crystal & system & method & remark & initial-state C 1s binding-energy shift caused by the defect (one atom 0.0 Å from the defect's centre) [eV] & initial-state Si 2p binding-energy shift caused by the defect (mean over 2 atoms 1.8 Å from the defect's centre, the lower in value of 2 sorts there) [eV] & initial-state Si 2p binding-energy shift caused by the defect (one atom 1.8 Å from the defect's centre, the higher in value of 2 sorts there) [eV] & initial-state C 1s binding-energy shift caused by the defect (mean over 3 atoms 3.0 Å from the defect's centre) [eV] & initial-state O 1s binding-energy shift caused by the defect (one atom 3.0 Å from the defect's centre, the lower in value of 2 sorts there) [eV] & initial-state O 1s binding-energy shift caused by the defect (mean over 2 atoms 3.0 Å from the defect's centre, the higher in value of 2 sorts there) [eV] \\
\hline
SiO$_2$ on a 4H-SiC(11$\bar{2}$0) substrate & C dangling bond (backed by three Si) (charge -1; 0.8 Å into the 4H-SiC from the interface; nearest its centre are C at 0.0 Å, Si at 1.8 Å and Si at 1.8 Å) in a stack & PBEsol on HSE06 geometries & atoms' shifts narrowly missed their lab check; one small model of the interface & -1.74 & -0.88 & -0.83 & -0.60 & -0.71 & -0.62 \\